First-principles data

DD-PBE0+SOC predicts that rhombohedral ordered K0.5Na0.5CaBr3 (space group R3) (same cell size and shape as KNaSr2Br6) has a theoretical direct band gap of 7.044 eV.
r2SCAN predicts that rhombohedral FeIr4 (space group R-3m) has a mean density of states in a window of roughly ±0.2 eV centred on EF of 0.897 states/eV per atom, an electron spin polarization in an energy window around EF of -12.81 % and a largest on-site spin moment of 3.065 μB.